formula; symmetry; system; theory; remark; result; measured
Al2CuB6; R-3m; -; r²SCAN; -; formation energy 0.05 eV per atom; -
TaLaO4; I-4m2; under uniaxial strain of -0.5% in the [110] direction; GGA-PBEsol; -; "energy relative to the unstrained cell 0.138 meV/atom; uniaxial stress, positive in tension -0.485 GPa"; -
AlBN2; P-4m2; -; DFT-LDA; -; static dielectric constant 9.9; -
Al4Ba; I4/mmm; at p = 2 GPa; PBE+D3(BJ); -; volume 22.1 Å³ per atom; -
willemite-II Si3N4; -; -; PBE+D3(BJ); doubtful: it includes the strain energy of another functional's geometry; formation energy -1.14 eV per atom; Si3N4 (phase not stated): formation enthalpy -787.8 kJ/mol (298.15 K)
PdHfTe4; P2/m; -; GGA-PBEsol; doubtful: it includes the strain energy of another functional's geometry; formation energy -0.46 eV per atom; -
hexagonal Li3P; P63/mmc; +1% biaxial strain in the (0001) plane; revPBE+D3(BJ); -; lowest optical phonon at the zone centre (negative if imaginary) 135.4 cm⁻¹; -
SnTiO4; Pnc2; under uniaxial strain of -2.4% in the [010] direction; rigid-ion Morse (force field); -; volume 11.0 Å³ per atom; -
Co2Pd2SiGe; P3m1; -; LDA (VWN); -; density of states within about 0.2 eV of the Fermi level 0.642 states/eV per atom; -
FeCo3; Pm-3m; -; GGA-PBEsol; -; calculated band gap 0.00 eV; -
NbMoS4; -; sheet; GGA-PBE; -; "mean distance to the nearest neighbour 2.431 Å; height between the outermost atoms 3.125 Å; lattice constant a 3.277 Å; lattice constant b 5.683 Å; mean distance from the Nb site to its 6 nearest neighbours 2.464 Å"; -
bcc Sb; -; -; GGA-PBE; -; "density of states within about 0.4 eV of the Fermi level 0.635 states/eV per atom; energy relative to the Pm-3m structure 165.5 meV/atom"; -